NaCl-type CdTe, +1.5% equibiaxial strain in (110) / LDA / density of states within about 0.2 eV of the Fermi level 0.513 states/eV per atom / mean Fermi velocity 5.565 10⁵ m/s
RuAl2 (space group Fm-3m), lattice parameters set to PtAl2 values / SCAN / density of states within about 0.2 eV of the Fermi level 0.400 states/eV per atom / mean Fermi velocity 7.842 10⁵ m/s
MoRu5 (space group Cmmm), at 6 GPa / revTPSS / density of states within about 0.2 eV of the Fermi level 1.052 states/eV per atom
D022 VPt3 (space group I4/mmm) / PBEsol / density of states within about 0.2 eV of the Fermi level 0.932 states/eV per atom / mean Fermi velocity 3.087 10⁵ m/s / spin polarisation near the Fermi level 26.45 % / shear modulus (Hill average) 124.3 GPa / Young's modulus (Hill average) 324.8 GPa / elastic constant C11 390.0 GPa